DFT results

Within r2SCAN meta-GGA, the (110) facet of ordered FrBr$_{0.4}$I$_{0.6}$ (No. 12) (20.3 Å thick layer) is found to have a calculated band gap of 3.81 eV.
Within HSE06 hybrid DFT, the (001) facet of C$_{2}$Ti$_{2}$V (No. 12) (16.6 Å thick layer) is found to have a work function of 2.58 eV.
The (100) surface of HfPd5Cu2 (I4/mmm) (10.0 Å film) was studied in DFT (PBEsol), where its density of states within about 0.2 eV of the Fermi level equals 0.260 states/eV per atom.
Within r2SCAN+rVV10, the (110) facet of AsCa$_{2}$MgP (No. 36) (12.2 Å thick layer) is found to have an electron affinity of 2.09 eV.
Within DD-RSH-CAM, the neutral oxygen interstitial in AlB$_{4}$N$_{5}$ (No. 82) (30-atom simulation cell) is found to have a calculated widest gap near the Fermi level of 6.251 eV and a calculated gap between filled and empty levels of 6.251 eV.
Within BEEF-vdW, Te substituting for As in Ga6N2P3As (P3m1) (1 in 4) (remark: doubtful: it includes the strain energy of another functional's geometry) is found to have a substitution energy of 0.89 eV.
Within optPBE-vdW, a neutral platinum monovacancy (site 2 of 4) in InPt$_{9}$Zn$_{2}$ (No. 123) (24-atom simulation cell) is found to have a density of states within about 0.4 eV of the Fermi level of 0.762 states/eV per atom.
Within PET-OMat-S (machine-learned potential), the (001) surface of Pd2Au2AgCu2 (C2/m) (11.8 Å film) is found to have a surface energy of 1.23 J/m².
The (110) facet of GeMg$_{4}$Rh$_{5}$ (No. 123) (8.6 Å thick layer) was studied in vdW-DF3-opt2 (remark: doubtful: it includes the strain energy of another functional's geometry), where its surface energy equals 1.68 J/m².
The (110) facet of FeSi$_{2}$ (No. 225) (9.4 Å thick layer) was studied in PBEsol+DMFT, where its largest lasting moment of a d shell in the paramagnet equals 0.359 μB, its largest instantaneous moment of a d shell equals 1.716 μB and its mass enhancement of the quasiparticles equals 1.338.
The (100) facet of NbSbZr (No. 62) (14.7 Å thick layer) was studied in r2SCAN+SOC, where its work function equals 2.98 eV.
Within r2SCAN+D3(BJ), chalcopyrite-type P$_{2}$SiZn is found to have a calculated widest gap near the Fermi level of 1.512 eV and a calculated gap between filled and empty levels of 1.512 eV. In experiments on it, the band gap is 2.07 eV (chalcopyrite).
Within TM, Ba$_{4}$H$_{3}$N$_{3}$Sr$_{2}$ (No. 12) (remark: doubtful) is found to have a hole mass (harmonic mean over directions) of 1.419 m_e.
A neutral strontium monovacancy (site 1 of 2) in GaO$_{8}$RuSr$_{4}$ (No. 65) (28-atom supercell, referenced to the pure elements) was studied in r2SCAN+D3(BJ)-ATM (remark: not the ground state), where its formation energy equals 8.57 eV.
The (11$\bar{2}$0) facet of BaSbTl (No. 186) (9.7 Å thick layer) was studied in HISS+SOC, where its calculated band gap equals 0.99 eV.
A bismuth-for-germanium substitution in wurtzite-stannite Cu$_{2}$GeHgS$_{4}$ (on 1 of 4 sublattice sites) was studied in DFT (PBEsol), where its substitution energy equals 1.38 eV.